tetragonal vanadium(II) sulfide in #132; r²SCAN+rVV10; ρ: 4.31 g/cm³; energy relative to the most stable decomposition products: 144 meV per atom; cohesive energy per atom: 5.20 eV per atom [measured: VS (phase not stated): density = 4.89 g/cm³ (specific gravity)]
monoclinic (CH₄)₈(CS₂) in #5; r²SCAN+rVV10; ρ: 0.78 g/cm³; energy relative to the most stable decomposition products: 22 meV per atom; cohesive energy per atom: 3.71 eV per atom
orthorhombic Cs₇SbTe₂ in #36; r²SCAN+rVV10; ρ: 3.95 g/cm³; energy relative to the most stable decomposition products: 99 meV per atom; cohesive energy per atom: 2.21 eV per atom
cubic Ni₆CuGe in #225; r²SCAN; ρ: 9.31 g/cm³; energy relative to the most stable decomposition products: 35 meV per atom; cohesive energy per atom: 4.55 eV per atom; N(EF): 0.61 per eV per atom
orthorhombic CsPd₄TeSe in #38; r²SCAN; ρ: 7.58 g/cm³; energy relative to the most stable decomposition products: 48 meV per atom; cohesive energy per atom: 3.62 eV per atom; N(EF): 0.56 per eV per atom
tetragonal gallium mononitride in #129; r²SCAN+rVV10; ρ: 5.77 g/cm³; energy relative to the most stable decomposition products: 792 meV per atom; cohesive energy per atom: 3.83 eV per atom [measured: GaN (P63mc): density = 6.15 g/cm³ (298 K), cohesive energy = 901 kJ/mol (heats of formation)]
orthorhombic K₂MgAu₉ in #47; r²SCAN; ρ: 12.07 g/cm³; energy relative to the most stable decomposition products: 11 meV per atom; cohesive energy per atom: 3.17 eV per atom; N(EF): 0.20 per eV per atom
Zr3Sn in Pm-3m; r²SCAN; ρ: 7.31 g/cm³; energy relative to the most stable decomposition products: 30 meV per atom; cohesive energy per atom: 5.48 eV per atom; N(EF): 0.98 per eV per atom
tetragonal V₃Ag in #129; r²SCAN; ρ: 7.34 g/cm³; energy relative to the most stable decomposition products: 66 meV per atom; cohesive energy per atom: 4.13 eV per atom; N(EF): 0.80 per eV per atom
orthorhombic LaZr₃N₅ in #63; r²SCAN; ρ: 6.59 g/cm³; energy relative to the most stable decomposition products: -22 meV per atom; cohesive energy per atom: 6.82 eV per atom
orthorhombic RhAsSe in #33; r²SCAN+rVV10; ρ: 8.09 g/cm³; energy relative to the most stable decomposition products: 19 meV per atom; cohesive energy per atom: 4.52 eV per atom [measured: RhAsSe (pyrite-type derivative): density = 8.16 g/cm³ (298 K, X-ray density)]
orthorhombic yttrium monoaluminate in #57; r²SCAN; ρ: 5.37 g/cm³; energy relative to the most stable decomposition products: 17 meV per atom [measured: YAlO3 (orthorhombic perovskite, Pnma): density = 5.35 g/cm³]
HfPt2 in Fm-3m; r²SCAN; ρ: 15.79 g/cm³; energy relative to the most stable decomposition products: 373 meV per atom; cohesive energy per atom: 6.71 eV per atom; N(EF): 0.45 per eV per atom
triclinic CaSi₂O₅; r²SCAN; ρ: 3.55 g/cm³; energy relative to the most stable decomposition products: 62 meV per atom; cohesive energy per atom: 6.32 eV per atom
trigonal Mg₉W₁₂(OH)₂S₂₄I₄Cl₁₂ in #143; r²SCAN; ρ: 4.63 g/cm³; energy relative to the most stable decomposition products: 24 meV per atom; cohesive energy per atom: 4.62 eV per atom
InP3 in R-3m; r²SCAN+rVV10; ρ: 4.30 g/cm³; energy relative to the most stable decomposition products: 25 meV per atom; cohesive energy per atom: 3.48 eV per atom; N(EF): 0.11 per eV per atom
Cu4TiTe4 in P-43m; r²SCAN+rVV10; ρ: 6.40 g/cm³; energy relative to the most stable decomposition products: 27 meV per atom; cohesive energy per atom: 3.79 eV per atom
cubic Cs₃Ge₁₃Si₄ in #227; r²SCAN; ρ: 4.92 g/cm³; energy relative to the most stable decomposition products: 83 meV per atom; cohesive energy per atom: 3.58 eV per atom; N(EF): 0.39 per eV per atom
La2PtAuBi2 in P-3m1; r²SCAN+D4; ρ: 11.04 g/cm³; energy relative to the most stable decomposition products: 81 meV per atom; N(EF): 0.32 per eV per atom
tetragonal LaTiN₂ in #129; r²SCAN; ρ: 6.21 g/cm³; cohesive energy per atom: 6.23 eV per atom; N(EF): 0.331 per eV per atom
orthorhombic MgBeF₄ in #63; GGA-PBEsol; ρ: 2.82 g/cm³
LaPtGa in Pnma; r²SCAN+rVV10; ρ: 10.50 g/cm³; energy relative to the most stable decomposition products: -24 meV per atom; cohesive energy per atom: 5.58 eV per atom; N(EF): 0.51 per eV per atom
cubic NiAgCd₂ in #225; r²SCAN; ρ: 9.74 g/cm³; energy relative to the most stable decomposition products: 107 meV per atom; cohesive energy per atom: 2.35 eV per atom; N(EF): 0.41 per eV per atom
MgCN2 in R-3m; r²SCAN+rVV10; ρ: 2.50 g/cm³; energy relative to the most stable decomposition products: -325 meV per atom; cohesive energy per atom: 5.57 eV per atom